First-principles data

Calculations on migration of Al along a Σ3 [1-10](112) symmetric tilt grain boundary in fcc-Ir with DFT-PBEsol (remark: the same calculation in r2SCAN missed its lab check; may depend on the cell's width) yield a migration barrier of the Al interstitial or interstitialcy (along [11-1]) of 3.04 eV.